compound, case, theory, remark, result
tetragonal (P42/nmc) ZrO2 with Nd on 18.8% of the cation sites and compensating vacancies on 4.69% of the O sites, "stress-free, one quasi-random Zr26Nd6O61 cell", r2SCAN+rVV10, "the tetragonal cell is distorted, and is tetragonal only on average; nearer to cubic than to tetragonal", average Z*_Born(Nd) 4.15 e; average Z*_Born(Zr) 5.40 e; average Z*_Born(O) -2.71 e
"P42/nmc-phase HfO2 whose cation sites are 12.5% Nd and whose O sites are 3.12% vacant, the vacancies compensating the dopant", "no applied stress, one SQS realization with cell contents Hf28Nd4O62", r2SCAN+rVV10, "the tetragonal cell is distorted, and is tetragonal only on average; the cell is held, and may deform if free", average Z*_Born(Nd) 4.15 e; average Z*_Born(Hf) 5.22 e; average Z*_Born(O) -2.62 e